1. a-InGaZnO4, Ga atom (bonded to 4 O at 1.83 to 1.87 Å), melt-quench model no. 8, without defects: HSE06 on r2SCAN geometries (remark: such values missed their lab check; a learned potential made the glass) gallium-71 quadrupolar coupling C_Q 12.5 MHz